Calculated properties

Calculations on NaLiMo2O4 [C2/m] with HSE06 hybrid DFT yield an E_form of -1.83 eV per atom.